Laves phase CsBi₂ was studied in r2SCAN+rVV10, where its net spin moment equals 0.00 μ_B/atom.

orthorhombic CuAuS (Pbcm) was studied in DFT (r2SCAN), where its net spin moment equals 0.00 μ_B/atom.

monoclinic Ag₂HgGeS₄ (Pc) was studied in DFT (r2SCAN), where its net spin moment equals 0.00 μ_B/atom.

Within DFT (r2SCAN), trigonal LaAlGe₂ (P3̄m1) is found to have a net spin moment of 0.00 μ_B/atom.